First-principles data

Q: What does r2SCAN+rVV10 with HSE06 band edges give for cubic SrCl₂(111) on rhombohedral Ba₃As₂O₈(0001)?
A: The VBO (SrCl₂ relative to Ba₃As₂O₈) is -2.17 eV and the CBO (SrCl₂ relative to Ba₃As₂O₈) is -1.79 eV.

Q: What does r2SCAN+rVV10 with HSE06 band edges give for cubic SrTe(100) on orthorhombic SrCaSi(100)?
A: The VBO (SrTe relative to SrCaSi) is -1.65 eV and the CBO (SrTe relative to SrCaSi) is -0.289 eV.

Q: What does r2SCAN+rVV10 with HSE06 band edges give for cubic BaO(100) on tetragonal K₂HgO₂(001)?
A: The VBO (BaO relative to K₂HgO₂) is 1.32 eV and the CBO (BaO relative to K₂HgO₂) is 1.26 eV.

Task: estimate the r2SCAN+rVV10 with HSE06 band edges result for cubic MgAl₂O₄(110) on tetragonal AlGaAs₂(112) [zincblende (110)].
Answer: VBO (MgAl₂O₄ relative to AlGaAs₂) -3.91 eV and CBO (MgAl₂O₄ relative to AlGaAs₂) 1.61 eV

Q: What does r2SCAN+rVV10 with HSE06 band edges give for cubic Si(111) on rhombohedral RbTmO₂(101̄4) (remark: 4f levels left out)?
A: The VBO (Si relative to RbTmO₂) is 2.29 eV and the CBO (Si relative to RbTmO₂) is -1.71 eV.

Q: What does r2SCAN+rVV10 with HSE06 band edges give for trigonal HfS₂(0001) on tetragonal HgCdTe₂(100) [zincblende (110)]?
A: The VBO (HfS₂ relative to HgCdTe₂) is -1.52 eV and the CBO (HfS₂ relative to HgCdTe₂) is -0.108 eV.

Task: estimate the r2SCAN+rVV10 with HSE06 band edges result for orthorhombic TlI(010) on 4H SiC(101̄0).
Answer: VBO (TlI relative to SiC) 0.516 eV and CBO (TlI relative to SiC) -0.376 eV

Task: estimate the r2SCAN+rVV10 with HSE06 band edges result for P63/mmc MoS2(0001) on F-43m GaAs(110).
Answer: VBO (MoS₂ relative to GaAs) -0.496 eV and CBO (MoS₂ relative to GaAs) -0.356 eV

Task: estimate the r2SCAN+rVV10 with HSE06 band edges result for PuBr3-type DyCl₃(001) on tetragonal CuBSe₂(110) (remark: 4f levels left out).
Answer: VBO (DyCl₃ relative to CuBSe₂) -3.07 eV and CBO (DyCl₃ relative to CuBSe₂) -0.631 eV

Task: estimate the r2SCAN+rVV10 with HSE06 band edges result for tetragonal PbClF(001) on rhombohedral KSmS₂(0001) (remark: 4f levels left out).
Answer: VBO (PbClF relative to KSmS₂) -4.20 eV and CBO (PbClF relative to KSmS₂) -3.01 eV

Q: What does r2SCAN+rVV10 with HSE06 band edges give for PbFCl-type NdOCl(001) on tetragonal Ba₂OTe(001) (remark: 4f levels left out)?
A: The VBO (NdOCl relative to Ba₂OTe) is -3.51 eV and the CBO (NdOCl relative to Ba₂OTe) is 0.00848 eV.

Task: estimate the r2SCAN+rVV10 with HSE06 band edges result for tetragonal CuAlS₂(101) on hexagonal ZnO(112̄0).
Answer: VBO (CuAlS₂ relative to ZnO) 1.19 eV and CBO (CuAlS₂ relative to ZnO) 1.80 eV

Q: What does r2SCAN+rVV10 with HSE06 band edges give for PbFCl-type CaHBr(001) on monoclinic LaTaO₄(100)?
A: The VBO (CaHBr relative to LaTaO₄) is -0.224 eV and the CBO (CaHBr relative to LaTaO₄) is -0.0682 eV.

Q: What does r2SCAN+rVV10 with HSE06 band edges give for cubic SrF₂(110) on hexagonal CaIn₂P₂(101̄0), lattice match 2?
A: The VBO (SrF₂ relative to CaIn₂P₂) is -6.84 eV and the CBO (SrF₂ relative to CaIn₂P₂) is 1.09 eV.

Task: estimate the r2SCAN+rVV10 with HSE06 band edges result for Fm-3m BaS(100) on F-43m CdTe(110), fit 2.
Answer: VBO (BaS relative to CdTe) -0.816 eV and CBO (BaS relative to CdTe) 0.958 eV

Q: What does r2SCAN+rVV10 with HSE06 band edges give for zinc-blende ZnTe(110) on rock-salt LiI(100), lattice match 3?
A: The VBO (ZnTe relative to LiI) is 1.31 eV and the CBO (ZnTe relative to LiI) is -1.62 eV.